Computed values

According to r²SCAN+D3(BJ)-ATM, the (0 0 1) surface of BaBiBO4 in No. 12 (12.8 Å slab) has an electron affinity of 1.6 eV.
According to r2SCAN, the (0 1 0) surface of Ge2STe in No. 11 (4.0 Å slab) has an electron affinity of 4.2 eV.